{"formula": "CuZnAsO4", "sg": "Pnma", "xc": "r2SCAN+U", "net magnetic moment μ [μB/atom]": 0.00}
{"formula": "La7Te8", "sg": "P4_332, no. 212", "xc": "r2SCAN+rVV10", "net magnetic moment μ [μB/atom]": 0.00}
{"formula": "CuScO3", "sg": "Pnma, no. 62", "xc": "r2SCAN+U+rVV10", "net magnetic moment μ [μB/atom]": 0.00}
{"formula": "TiAl5", "sg": "P6_322, no. 182", "xc": "r2SCAN", "net magnetic moment μ [μB/atom]": 0.23}
{"formula": "Cs2SnBrCl5", "sg": "I4mm", "xc": "r2SCAN", "net magnetic moment μ [μB/atom]": 0.00}
{"formula": "VO", "sg": "Pmmn, no. 59", "xc": "r2SCAN+U", "net magnetic moment μ [μB/atom]": 0.00}
{"formula": "KPt2In", "sg": "I-42d, no. 122", "xc": "r2SCAN+rVV10", "net magnetic moment μ [μB/atom]": 0.00}
{"formula": "ordered Mg0.5Cd0.5I2", "sg": "P-3m1, no. 164", "xc": "r2SCAN+rVV10", "net magnetic moment μ [μB/atom]": 0.00}
{"formula": "TaV3O10", "sg": "Pc, no. 7", "xc": "r2SCAN+U", "net magnetic moment μ [μB/atom]": 0.00}
{"formula": "InGeTaO6", "sg": "P4_2nm, no. 102", "xc": "r2SCAN", "net magnetic moment μ [μB/atom]": 0.00}
{"formula": "Cd4OS3", "sg": "Pmn2_1, no. 31", "xc": "r2SCAN", "net magnetic moment μ [μB/atom]": 0.00}
{"formula": "YSn2", "sg": "Cmcm, no. 63", "xc": "vdW-DF-cx", "net magnetic moment μ [μB/atom]": 0.00}